{"compound": "aqueous [Mn(NH3)(H2O)6]²⁺", "system": "pentagonal bipyramidal, sextet", "method": "ωB97M-V/SMD//B3LYP-D4 with no outer waters", "intrinsic atomic orbital charge on Mn [e]": 1.47, "intrinsic atomic orbital charge on the ammonia ligand [e]": 0.13, "mean intrinsic atomic orbital charge per water ligand [e]": 0.07, "intrinsic atomic orbital charge on the most positive H [e]": 0.434, "spin population on Mn": 4.82}
{"compound": "monoanion [Mn(OH)4(H2O)2]⁻ in water solution", "system": "oct., mult. = 5", "method": "ωB97M-V/SMD//B3LYP-D4 with no outer waters", "remark": "a structure keeps a stray imaginary mode", "intrinsic atomic orbital charge on Mn [e]": 1.63, "mean intrinsic atomic orbital charge per hydroxide ligand [e]": -0.68, "mean intrinsic atomic orbital charge per water ligand [e]": 0.04, "intrinsic atomic orbital charge on the most positive H [e]": 0.416, "spin population on Mn": 3.87}
{"compound": "aqueous [Mn(HO2)(OH)(H2O)4]", "system": "octahedral, sextet, ligand bound by 1 O, protonated at O; ligand, in any protonation state: peroxide", "method": "ωB97M-V/SMD//B3LYP-D4 with no outer waters", "intrinsic atomic orbital charge on Mn [e]": 1.41, "intrinsic atomic orbital charge on the HO2 ligand [e]": -0.78, "mean intrinsic atomic orbital charge per water ligand [e]": 0.04, "intrinsic atomic orbital charge on the hydroxide ligand [e]": -0.81, "intrinsic atomic orbital charge on the most positive H [e]": 0.428, "spin population on Mn": 4.78}
{"compound": "[MnF2(H2O)4] in water", "system": "octahedral, S = 5/2", "method": "ωB97M-V/SMD//B3LYP-D4 with no outer waters", "intrinsic atomic orbital charge on Mn [e]": 1.45, "mean intrinsic atomic orbital charge per F ligand [e]": -0.85, "mean intrinsic atomic orbital charge per water ligand [e]": 0.06, "intrinsic atomic orbital charge on the most positive H [e]": 0.426, "spin population on Mn": 4.79}